Q: What does r2SCAN give for CsUO2(SeO3)Cl in P21/c?
A: The mean Bader basin volume (Cs) is 38.3 Å³, the mean Bader basin volume (U) is 14.9 Å³, the mean Bader basin volume (Se) is 18.0 Å³, the mean Bader basin volume (Cl) is 35.6 Å³ and the mean Bader basin volume (O) is 17.3 Å³.

Q: What does r2SCAN give for Rh4Y3Si4 in Immm, No. 71?
A: The mean Bader basin volume (Y) is 14.9 Å³, the mean Bader basin volume (Rh) is 21.8 Å³ and the mean Bader basin volume (Si) is 16.3 Å³.

Task: estimate the r2SCAN+rVV10 result for C9H5ClFNO2S in P21/c, No. 14.
Answer: mean Bader basin volume (C) 9.7 Å³, mean Bader basin volume (H) 5.9 Å³, mean Bader basin volume (O) 18.2 Å³, mean Bader basin volume (N) 15.7 Å³, mean Bader basin volume (S) 6.9 Å³ and mean Bader basin volume (Cl) 28.3 Å³

Q: What does r2SCAN give for PtNbTi2N in P4/mmm, No. 123?
A: The mean Bader basin volume (Ti) is 9.7 Å³, the mean Bader basin volume (Nb) is 13.6 Å³, the mean Bader basin volume (Pt) is 27.0 Å³ and the mean Bader basin volume (N) is 10.3 Å³.

Q: What does r2SCAN+rVV10 give for C16H12BrN in C2, No. 5?
A: The mean Bader basin volume (C) is 10.7 Å³, the mean Bader basin volume (H) is 6.5 Å³, the mean Bader basin volume (N) is 21.9 Å³ and the mean Bader basin volume (Br) is 34.3 Å³.

Task: estimate the r2SCAN+U result for SrMnTiP3O12 in Cc, No. 9.
Answer: mean Bader basin volume (Sr) 18.7 Å³, mean Bader basin volume (Mn) 7.8 Å³, mean Bader basin volume (Ti) 6.8 Å³, mean Bader basin volume (P) 2.8 Å³ and mean Bader basin volume (O) 15.9 Å³

Task: estimate the r2SCAN result for Sn2Au4MgBa in R-3m, No. 166.
Answer: mean Bader basin volume (Ba) 27.4 Å³, mean Bader basin volume (Mg) 5.7 Å³, mean Bader basin volume (Au) 27.3 Å³ and mean Bader basin volume (Sn) 23.1 Å³

Q: What does r2SCAN give for SnRu3Hf2 in P4/mmm, No. 123?
A: The mean Bader basin volume (Hf) is 12.6 Å³, the mean Bader basin volume (Ru) is 19.6 Å³ and the mean Bader basin volume (Sn) is 16.1 Å³.

Q: What does r2SCAN give for Au6BaSi in R-3m, No. 166?
A: The mean Bader basin volume (Ba) is 25.5 Å³, the mean Bader basin volume (Au) is 23.5 Å³ and the mean Bader basin volume (Si) is 11.1 Å³.

Task: estimate the r2SCAN result for YMg4Co in Pmma.
Answer: mean Bader basin volume (Y) 21.9 Å³, mean Bader basin volume (Mg) 14.1 Å³ and mean Bader basin volume (Co) 50.5 Å³

Task: estimate the r2SCAN result for rhombohedral Co7La2.
Answer: mean Bader basin volume (La) 19.9 Å³ and mean Bader basin volume (Co) 14.2 Å³

Task: estimate the r2SCAN result for YZn5 in P63/mmc.
Answer: mean Bader basin volume (Y) 16.4 Å³ and mean Bader basin volume (Zn) 16.7 Å³

Q: What does r2SCAN give for Pt2CrV in P4/mmm, No. 123?
A: The mean Bader basin volume (V) is 9.7 Å³, the mean Bader basin volume (Cr) is 10.2 Å³ and the mean Bader basin volume (Pt) is 18.6 Å³.

Q: What does r2SCAN give for Co5Ti7Zr in Imm2, No. 44?
A: The mean Bader basin volume (Zr) is 17.0 Å³, the mean Bader basin volume (Ti) is 12.4 Å³ and the mean Bader basin volume (Co) is 17.1 Å³.

Task: estimate the r2SCAN result for Pt3Rh2Ta in Fddd, No. 70.
Answer: mean Bader basin volume (Ta) 11.9 Å³, mean Bader basin volume (Rh) 14.2 Å³ and mean Bader basin volume (Pt) 16.6 Å³

Q: What does r2SCAN+rVV10 give for BaEuMnS3 in Cmcm?
A: The mean Bader basin volume (Ba) is 27.1 Å³, the mean Bader basin volume (Eu) is 18.8 Å³, the mean Bader basin volume (Mn) is 13.4 Å³ and the mean Bader basin volume (S) is 31.3 Å³.

Q: What does r2SCAN give for BiSnIn4 in Pmma, No. 51?
A: The mean Bader basin volume (In) is 26.2 Å³, the mean Bader basin volume (Sn) is 29.9 Å³ and the mean Bader basin volume (Bi) is 33.3 Å³.

Q: What does r2SCAN give for GaTi4Si in P4/mcc, No. 124?
A: The mean Bader basin volume (Ti) is 13.6 Å³, the mean Bader basin volume (Ga) is 20.4 Å³ and the mean Bader basin volume (Si) is 20.6 Å³.

Task: estimate the r2SCAN result for AlPt3Ti2 in Cmmm, No. 65.
Answer: mean Bader basin volume (Ti) 9.8 Å³, mean Bader basin volume (Pt) 21.9 Å³ and mean Bader basin volume (Al) 5.5 Å³

Task: estimate the r2SCAN+rVV10 result for La2MgN2I2 in I4/mmm.
Answer: mean Bader basin volume (La) 20.9 Å³, mean Bader basin volume (Mg) 5.1 Å³, mean Bader basin volume (N) 15.9 Å³ and mean Bader basin volume (I) 44.8 Å³

Q: What does r2SCAN+U give for LiFeSe2O6 in I-42d, No. 122?
A: The mean Bader basin volume (Li) is 3.2 Å³, the mean Bader basin volume (Fe) is 7.6 Å³, the mean Bader basin volume (Se) is 17.2 Å³ and the mean Bader basin volume (O) is 15.4 Å³.

Task: estimate the r2SCAN result for Ba9Ge3N2 in P-3m1, No. 164.
Answer: mean Bader basin volume (Ba) 31.1 Å³, mean Bader basin volume (Ge) 54.1 Å³ and mean Bader basin volume (N) 17.1 Å³

Task: estimate the r2SCAN result for GaIrRhSc in Pmmm, No. 47.
Answer: mean Bader basin volume (Sc) 9.0 Å³, mean Bader basin volume (Rh) 17.9 Å³, mean Bader basin volume (Ir) 20.5 Å³ and mean Bader basin volume (Ga) 12.2 Å³

Q: What does r2SCAN give for PdNi3La2P4 in P-4m2, No. 115?
A: The mean Bader basin volume (La) is 19.3 Å³, the mean Bader basin volume (Ni) is 12.2 Å³, the mean Bader basin volume (Pd) is 16.6 Å³ and the mean Bader basin volume (P) is 17.2 Å³.